Crystal; Space group; Case; Theory; Result
β-N₄Si₃; #176; Si_{N}-v_{N} associate, charge -3, spin 1/2, on the N site with 3 Si at a mean 1.74 Å and the N site with 3 Si at a mean 1.74 Å, about C1 symmetry, nucleus: N with 3 Si at 1.71 to 1.86 Å, 1.86 Å from the atom with the most spin; DD-PBE0 on HSE06 geometries; "¹⁴N Fermi contact hyperfine constant 51.9 MHz; ¹⁴N anisotropic hyperfine constant b (A∥ = a + 2b) 2.42 MHz; ¹⁴N NQCC -2.19 MHz; Voronoi atomic spin population ρ 0.072 electrons"
GaN; -; B_{Ga} center, charge +1, spin 1/2, about C3v symmetry, nucleus: N with 3 Ga at 1.93 Å, with the most spin; PBEsol on HSE06 geometries; "¹⁴N Fermi contact hyperfine constant 19.5 MHz; ¹⁴N anisotropic hyperfine constant b (A∥ = a + 2b) 27.5 MHz; ¹⁴N NQCC 2.78 MHz; Voronoi atomic spin population ρ 0.600 electrons"
AlN; -; Hᵢ-Nᵢ associate, charge +1, spin 1/2, about C1 symmetry, nucleus: N with 4 Al at 1.85 to 1.90 Å, 2.77 Å from the atom with the most spin; DFT-HSE06; "¹⁴N Fermi contact hyperfine constant 3.87 MHz; ¹⁴N anisotropic hyperfine constant b (A∥ = a + 2b) 1.38 MHz; ¹⁴N NQCC -0.45 MHz; EFG asymmetry parameter η 0.42; Voronoi atomic spin population ρ 0.023 electrons; integrated s spin density inside the atomic PAW sphere 0.002 electrons"